Simulation summary

Calculations on R-3m RbTmS2(10-14) on R-3 CaPdF6(01-12) with r2SCAN+rVV10 with HSE06 band edges (remark: 4f levels left out) yield a VBO (film relative to the substrate) of 3.27 eV and a CBO (film relative to the substrate) of 2.01 eV.

With r2SCAN+rVV10 with HSE06 band edges, we obtain for the magnesium germanide (110)/tin dioxide (110) heterojunction a VBO (film relative to the substrate) of 3.51 eV and a CBO (film relative to the substrate) of 1.08 eV.

With r2SCAN+rVV10, we obtain for magnesium antimonide (10-11) with an AuSn(10-11) overlayer (remark: this method failed a lab check: work of separation) a work of separation (WoS) of 1.10 J m-2.

With r2SCAN+rVV10, we obtain for iron platinum (001) with a Cr5B3(001) overlayer a shortest nearest-neighbor distance across the interface of 2.41 Å and a ΔΦ (film relative to the substrate) of -0.155 eV.